First-principles data

compound & symmetry & functional & ΔH$_f$ [eV per atom] \\
\hline
ZnBe$_2$MgSe$_3$S & Cm, no. 8 & DFT (PBEsol) & -0.87 \\